Computed values

PBEsol run on PdCoO₂ delafossite(112̄0), film thickness 7.2 Å (remark: doubtful: it includes the strain energy of another functional's geometry) finished: surface energy = 1.74 J m⁻²
PET-OMAD-S+D3(BJ) (machine-learned potential) run on TiSi3C4 (P3m1), (11-20) surface, 4.7 Å film finished: surface energy = 2.89 J m⁻²
PBEsol run on WNi (P4/mmm), (110) surface, 3.7 Å film finished: surface energy = 2.93 J m⁻²
revTPSS run on Pb2SnSeTe2 (Imm2), (100) surface, 8.9 Å film (remark: doubtful: it includes the strain energy of another functional's geometry) finished: surface energy = 0.28 J m⁻²
PET-OMAD-S+D3(BJ) (machine-learned potential) run on monoclinic CuP₂ (copper diphosphide) (P2₁/c, no. 14), (110) face, film thickness 3.5 Å finished: surface energy = 1.24 J m⁻²
PET-OMat-S (machine-learned potential) run on hexagonal LiPd(112̄0) (P6̄m2, no. 187), film thickness 8.2 Å finished: surface energy = 1.10 J m⁻²
PBEsol run on TiSnSe4 (Imma), (110) surface, 10.4 Å film finished: surface energy = 0.28 J m⁻²
r2SCAN run on α-PbO2-type titania(001), film thickness 4.9 Å finished: surface energy = 1.16 J m⁻²; vs expt.: TiO2 (rutile, P42/mnm): mean surface energy 2.2 J/m² (calorimetry)
PBEsol run on tetragonal Y₂PtZn(110) (P4/mmm, no. 123), film thickness 12.6 Å (remark: doubtful: it includes the strain energy of another functional's geometry) finished: surface energy = 1.18 J m⁻²
PET-OMat-S (machine-learned potential) run on orthorhombic Ti₂CoNiSi₂(100) (Pmn2₁, no. 31), film thickness 3.7 Å finished: surface energy = 2.23 J m⁻²
SCAN run on rhombohedral As₃P(101̄1) (R3̄m, no. 166), film thickness 5.4 Å (remark: doubtful: it includes the strain energy of another functional's geometry) finished: surface energy = 0.23 J m⁻²
WC run on orthorhombic Ga₂AlAsSb₂(010) (Imm2, no. 44), film thickness 6.4 Å (remark: doubtful: it includes the strain energy of another functional's geometry) finished: surface energy = 0.65 J m⁻²